[rev-vdW-DF2] reaction Mo((CH3)3CNH)((CH3)3CN)(NH)* + H* → Mo((CH3)3CN)(NH)* + (CH3)3CNH2* on Mo/N-terminated β-Mo2N(001): d(Mo–N) at the transition state for the bond being cleaved = 2.23 Å, N···H distance in the TS geometry (bond making) = 1.39 Å, ν_imag of the transition state (magnitude, slab frozen) = 1251 cm-1, net charge on the adsorbate at the saddle point (Bader partitioning) = -0.82 e, zero-point energy contribution to the forward activation barrier = 0.01 eV